HSE06 hybrid DFT run on Cs2PbF6 in P-3m1 finished: calculated energy gap = 5.94 eV
r2SCAN meta-GGA run on PdCuH2 in P4/mmm, #123 finished: crystal density = 8.96 g/cc, decomposition energy ΔE_d (compound minus competing phases) = 110 meV atom⁻¹, crystal binding energy relative to isolated atoms = 3.13 eV atom⁻¹, DOS at E_F = 0.19 per eV per atom
HSE06+D3 run on ordered CdI0.5Br1.5 in Pm, #6 finished: net spin moment = 0.00 μB/atom
r2SCAN meta-GGA run on Bi2ZnO3Cl2 in Pnma, #62 finished: ε_∞ = 4.23